amorphous Al2O3 with 7.2 OH per nm², reaction GeH4 → GeH3* + H*, 1.11 nm² cell
functional: r²SCAN+rVV10
remark: not checked against measurements; one patch of a glass that a learned potential made; the slab has a lower form
reaction energy from the separated reactants to the adsorbed products: 0.80 eV

bare GaN(10-10) surface, reaction H2O(g) → OH* + H* (dissociative adsorption; OH goes to the Ga atom and H to the N atom) at two bonded surface atoms (bare Ga and bare N), surface supercell of 1.32 nm²
functional: r²SCAN+rVV10
remark: not checked against measurements
energy of reaction, from isolated reactants to product: -2.51 eV

reaction of the adsorbed tetramethylethylenediamine complex Co(tmeda)Cl2 with adsorbed AlI2 to yield the adsorbates Co(tmeda)Cl and AlClI2 on CoAl(110) terminated by aluminum and cobalt, tmeda: tetramethylethylenediamine
functional: optB88-vdW//rev-vdW-DF2
remark: this method puts whole depositions too far uphill; a bond is so stretched that an adsorbate may be little more than its pieces; an adsorbate has partly split
energy of reaction with all species adsorbed separately: -1.09 eV

SiBrCl* dissociation to SiBr* and Cl* on C54-phase TiSi2(131) with mixed Si/Ti termination (indexed with a < b < c)
functional: optB88-vdW//rev-vdW-DF2
remark: not checked against measurements
energy of reaction with all species adsorbed separately: 0.11 eV